1. BaRhIrSi2 (space group I-4m2): DFT-r2SCAN volume per atom 21 Å³ per atom
2. ordered Cd0.25Hg0.75Te (space group I-42m, #121), under +6.75% shear between [001] and [110]: DFT-PBEsol frequency of the lowest Γ-point optical mode (negative values denote imaginary frequencies) 20.29 cm⁻¹
3. Li2AgAuSnS4 (space group I222): DFT-PBEsol heat of formation -0.4 eV atom⁻¹
4. K2 Pd1 S2 (space group Cmc2_1, #36): DFT-HSE06 volume per atom 25 Å³ per atom
5. ordered BiSBr0.5I0.5 (space group Pmm2, #25): MACE-MPA-0+D3(BJ) (machine-learned potential) (remark: doubtful: it relaxed to a cell whose proportions differ from the given one's by over 8%) volume per atom 32 Å³ per atom
6. Co2FeSi (space group Fm-3m), -2.4% uniaxial strain along [001]: DFT-PBEsol volume per atom 11 Å³ per atom
7. Cr1 Cu1 O2 (space group Cmcm, #63), at p = 4.5 GPa: DD-r²SCANH magnetic moment 0.0 μ_B/atom
8. H1 N1 Zr1 (space group F-43m, #216): rSCAN computed direct gap Eg,dir 2.246 eV